DFT results

Task: estimate the r²SCAN on HSE06 geometries result for Be on Si's site next to vanadium (V, which isn't a vacancy) on Si's site in 4H-SiC (space group P63mc) (4H polytype, charge -2, spin 1/2, on the hexagonal site of Si and the quasi-cubic site of Si, about Cs symmetry, nucleus: C with 3 Si at 1.85 to 1.88 Å and 1 V at 1.98 Å, 1.98 Å from the atom with the most spin, mean of 2 alike).
Answer: net spin on the atom (in its Voronoi cell) -0.004 electrons

Q: What does r²SCAN on HSE06 geometries give for the vacancy-S pair (VO–SO) in m-hafnium oxide (charge -1, spin 1/2, on the O site with 3 Hf at a mean 2.08 Å and the O site with 3 Hf at a mean 2.08 Å, about C1 symmetry, nucleus: Hf with 7 O at 2.05 to 2.24 Å, 3.49 Å from the atom with the most spin) (remark: this charge is never the stable one)?
A: The net spin on the atom (in its Voronoi cell) is 0.013 electrons.